[HSE06 on r2SCAN geometries] a-InGaZnO (In:Ga:Zn = 1:3:6), In atom (bonded to 6 O; to 5 O without the defect; 2.75 Å from the defect) at interstitial H (charge -1; as a hydroxyl; nearest metals Zn at 2.5 Å, Zn at 2.6 Å, In at 2.7 Å, In at 2.8 Å and In at 3.1 Å) (remark: such values missed their lab check, which had only other elements; a learned potential made the glass; metals trap two of the electrons, and in HSE06 such forms are almost never as stable as charge +1): quadrupole coupling C_Q of ¹¹⁵In = 288 MHz
[DD-PBE0 on HSE06 geometries] zircon-type HfSiO4, N-P pair (NO–PSi), charge +1, spin 1/2, about Cs symmetry, nucleus: O with 1 P at 1.54 Å and 2 Hf at 2.18 to 2.42 Å, 2.42 Å from the atom with the most spin: isotropic ¹⁷O hyperfine coupling a = 0.40 MHz, axial ¹⁷O hyperfine coupling b (A∥ = a + 2b) = -3.49 MHz, quadrupole coupling eQVzz/h of ¹⁷O = -5.42 MHz, net spin on the atom (in its Voronoi cell) = 0.018 electrons
[r2SCAN] m-ZrO2, Ga-La pair (GaZr–LaZr), ground-state structure at each charge state q (remark: not checked against measurements): relaxation volume (charge -2, Fermi level at the valence band top) = 13.0 Å³, relaxation volume (charge -2, Fermi level at the conduction band bottom) = 12.8 Å³, slope of the formation energy with tensile biaxial strain in the (001) plane (charge -2, Fermi level at the valence band top) = -153 meV/%, slope of the formation energy with tensile strain under uniaxial stress along [100] (charge -2, Fermi level at the valence band top) = -141 meV/%
[PBEsol on HSE06 geometries] alpha-Al2O3, substitutional Tc impurity at the Al site (TcAl), charge +1, spin 3/2, about C3 symmetry, nucleus: Al with 6 O at 1.82 to 2.05 Å, 2.72 Å from the atom with the most spin (remark: the isotropic part lacks core polarization): isotropic ²⁷Al hyperfine coupling a = 1.74 MHz, axial ²⁷Al hyperfine coupling b (A∥ = a + 2b) = 0.76 MHz
[HSE06//r2SCAN+rVV10] initially unmodified, bare monoclinic WO3(001) in which 5.5 O per square nanometre have each given way to 2 F, removal of one surface atom as WO2F2(g), 1.08 nm^2 surface supercell (remark: not checked against measurements; a rebuilt layer, which a real surface needn't reach; an upper bound): removal energy (at the easiest site found, with any ligands taken from the surface) = 1.05 eV
[CCSD(T) with measured sublimation enthalpies] the reaction MoO2(acac)2(g) + H2(g) → Mo(s) + 6 CO(g) + 4 CH4(g), acac: acetylacetonate: reaction enthalpy at 298 K = 2.41 eV
[r2SCAN] amorphous Ga-Zn mixed oxide with a molar Ga-to-Zn ratio of 1:5, Ga atom (bonded to 5 O; 3.75 Å from the defect) at an O vacancy holding one H (charge +1; as H on metal; the missing O was bonded to 1 Ga and 3 Zn; nearest metals Zn at 1.9 Å, Ga at 2.0 Å, Zn at 2.0 Å, Zn at 2.4 Å and Zn at 3.1 Å) (remark: not checked against measurements; a learned potential made the glass; without the cell's charged background, about 0.2 eV higher per unit of positive charge; with the core hole its sign may differ): initial-state Ga 1s binding-energy shift (relative to its element's mean in the defect-free film) = -0.34 eV, initial-state Ga 1s binding-energy shift (relative to the same atom without the defect) = -0.29 eV
[HISS] 4H-SiC, Mg-vacancy pair (MgSi–VSi), Si_k–Si_k site pair, M(q = 0) = 0 μ_B, M(q = -1) = 1 μ_B, with the q = -1 state metastable (remark: the same atoms are lower as another defect; the spin is unsure; may be a broken-symmetry spin state; such values missed their lab check): relaxation energy (charge 0, from the geometry of charge -1) = 0.49 eV, Huang Rhys factor (charge 0, from the geometry of charge -1) = 7.0, effective phonon energy (charge 0, along the 0/-1 configuration coordinate) = 63 meV, relaxation energy (charge -1, from the geometry of charge 0) = 0.46 eV, Huang Rhys factor (charge -1, from the geometry of charge 0) = 6.7, effective phonon energy (charge -1, along the 0/-1 configuration coordinate) = 63 meV
[harmonic transition-state theory on rev-vdW-DF2] elementary step Mo(HBr)(NH)Br3* → Mo(NH)Br3* + HBr* on the Mo/N termination of β-Mo2N(001) (remark: this method missed its lab check on barriers; the program warned about an electronic state): log10 of the backward rate constant in s⁻¹ (300 °C, per site at unit coverages) = 4.7
[r2SCAN on HSE06 geometries] hexagonal La2O3 (P-3m1, #164), Zr-O pair (Zr_La–O_i), charge +2, spin 1/2, about C1 symmetry, nucleus: Zr with 6 O at 2.05 to 2.33 Å, part of the defect, 2.33 Å from the atom with the most spin: quadrupole coupling eQVzz/h of ⁹¹Zr = -54.6 MHz, net spin on the atom (in its Voronoi cell) = -0.010 electrons
[rev-vdW-DF2] the reaction CHN(CH)CHCHN* → CHN(C)CHCHN* + H* on Co/Si-terminated CoSi2(110): C-H distance in the transition state (breaking bond) = 1.80 Å, magnitude of the transition state's imaginary frequency (rigid slab) = 665 cm-1, net Bader charge on the adsorbate in the transition state = -2.99 e, zero-point correction to the forward barrier = -0.13 eV
[LAK on r2SCAN geometries] a-InGaZnO (In:Ga:Zn = 4:1:1), In atom (bonded to 6 O at 2.08 to 2.29 Å), quenched sample no. 5, free of defects (remark: such values missed their lab check, which had only other elements; a learned potential made the glass): quadrupole coupling C_Q of ¹¹⁵In = -121 MHz
[HSE06 on r2SCAN geometries] a-InGaZnO (In:Ga:Zn = 3:2:1), O atom (bonded to 1 In and 2 Ga; 3.97 Å from the defect) at interstitial H (charge +1; as a hydroxyl; nearest metals Ga at 2.5 Å, In at 2.7 Å, Zn at 2.8 Å, Ga at 3.1 Å and In at 3.1 Å) (remark: such values missed their lab check; a learned potential made the glass; includes a lasting rearrangement of the glass): quadrupole coupling C_Q of ¹⁷O = 4.93 MHz
[LAK on r2SCAN geometries] amorphous In-Ga mixed oxide with a molar In-to-Ga ratio of 1:5, O atom (bonded to 1 In and 3 Ga; 2.97 Å from the defect) at an O vacancy holding one H (charge -1; as H on metal; the missing O was bonded to 3 Ga; nearest metals Ga at 1.8 Å, Ga at 1.8 Å, Ga at 2.6 Å, Ga at 3.4 Å and Ga at 3.5 Å) (remark: such values missed their lab check; a learned potential made the glass; metals trap two of the electrons, and in HSE06 such forms are almost never as stable as charge +1; includes a lasting rearrangement of the glass): quadrupole coupling C_Q of ¹⁷O = 3.18 MHz
[r2SCAN] hafnium zirconium oxide (HfZrO4) (Cmmm, #65), substitutional Rh impurity at the Hf site (RhHf): distance from the Rh atom to its nearest neighbour, O (charge -3) = 2.18 Å, displacement of the Rh atom from the lattice site (charge -3) = 0.00 Å, distance from the Rh atom to its nearest neighbour, O (charge -5) = 1.99 Å, displacement of the Rh atom from the lattice site (charge -5) = 1.26 Å
[TASK] Hf_Si in the vicinity of the Si4O5N2/Si(001) interface, interface 2, depth 1.7 Å into a-Si4O5N2, CN(N) = 1, CN(O) = 3 (remark: one site in one model; shallow levels aren't counted): stable charge across the gap of Si = 0.00 e
[rev-vdW-DF2] unmodified gold (111), ordered monolayer of the alkyne C6H10 (R-C≡CH → RCC* + ½ H2, R = butyl), 3.92 × 10¹⁴ molecules/cm², 2 per cell (remark: without the herringbone reconstruction): number of gauche bonds in the tails = 0 per cell, mean number of bonds to the surface = 3 per molecule, mean bond length from the molecule's C to the surface's Au = 2.23 Å
[ωB97M-V/C-PCM//B3LYP-D4 with no outer waters and a literature proton hydration energy] aqueous one-electron couple [TiOCl2(OH)(H2O)2]⁻ + e⁻ ⇌ [TiCl2(OH)3(H2O)]²⁻ (remark: the same calculation in ωB97M-V/SMD missed its lab check): standard reduction potential vs SHE = -0.82 V
[HSE06 + transition-state theory with a kT/h prefactor] In dangling bond on an In atom backed by two As and two O, near the interface of Al2O3 with In-terminated InAs(001), 1.0 Å into the InAs from interface 1, the upper cation-terminated (001) face of InAs against Al2O3, total charge 0, reaction: In-H → bare In + H in a nearby bond (remark: one path at one site in one model; the atom ends bonded to another, not bare; the bonds that change differ from those named; an end point may not be fully relaxed; more than one step, with one saddle converged; HSE06 and r2SCAN have different tops; not checked against measurements): log10 of the zero-point-corrected reverse rate per second (at 125 °C) = 2.8, log10 of the zero-point-corrected reverse rate per second (at 400 °C) = 7.2
[HISS + one-dimensional multiphonon theory with HSE06 coupling] diamond cubic Si, Al-C pair (Al_Si–C_i), net magnetization 1 μB (q = 0), 0 μB (q = -1), metastable geometry for q = -1 (remark: such values missed their lab check badly, and real capture can be far faster): direct multiphonon capture cross-section at 300 K (electron capture at charge 0) = 5.1e-15 cm²
[r2SCAN+rVV10] clean AlAs(110) surface, reaction Sb(CH3)3(g) → Sb(CH3)2* + CH3* (dissociative adsorption; Sb(CH3)2 goes to the As atom and CH3 to the Al atom) at two bonded surface atoms (bare Al and bare As), slab area 1.36 nm² per cell: change in the cell's outward dipole (at the transition state, from the surface before the step) = 0.64 e Å, change in the cell's outward dipole (with the products adsorbed, from the surface before the step) = 0.47 e Å
[PBEsol ΔSCF on r2SCAN+rVV10 geometries] Ge(100)-(2×1), with one OH and one H on each dimer, and every OH on the same side of the row, C atom (in C2H5; bonded to 3 H and C) of reacted ZnEt2 (split into C2H6OZn (with OH from the slab, on O) and C2H5 (on Ge)), coverage 0.78 per nm² (remark: not checked against measurements; other products may be lower): core-level C 1s binding-energy shift (relative to C bonded to 3 H and C in gaseous ZnEt2) = -1.26 eV
[optB88-vdW on rev-vdW-DF2 geometries] unmodified iridium (111), ordered monolayer of the thiol C12H23F3S (R-SH → RS* + ½ H2, R = 12,12,12-trifluorododecyl) (remark: not checked against measurements; a thicker slab probably binds a little more strongly; a small difference, which magnifies errors): reaction energy per added molecule (on going from 3.14 to 3.93 per nm², negative if favourable) = -3.3 eV, reaction energy per added molecule (on going from 3.93 to 4.49 per nm², negative if favourable) = -2.3 eV
[r2SCAN] InAlP2 (P-4m2) with Sn on 6.25% of the Al sites (6.8×10²⁰ cm⁻³), ordered alloy, periodic array of neutral dopants, at the undoped r2SCAN lattice, no spin-orbit coupling (remark: not checked against measurements; its carriers are neither clearly free nor bound): energy of the conduction valley at 0.21 of the way from Γ to Z relative to the band edge (undoped host) = 0.133 eV, change on doping in the energy of the conduction valley at 0.21 of the way from Γ to Z relative to the band edge = -0.037 eV, energy of the conduction valley at R relative to the band edge (undoped host) = 0.264 eV, change on doping in the energy of the conduction valley at R relative to the band edge = 0.018 eV